First-principles data

Within MACE-MPA-0 (machine-learned potential), Ti$_3$Co$_3$Ge$_2$Si [P$\bar{6}$2m] ((0001) plane strained biaxially by -4.5%) is found to have an energy relative to the unstrained cell of 35.45 meV/atom and a mean in-plane stress, positive in tension of -10.82 GPa.

MnGeO$_4$ [Cmmm] was studied in PBE (remark: not the ground state), where its energy of formation equals -1.64 eV per atom.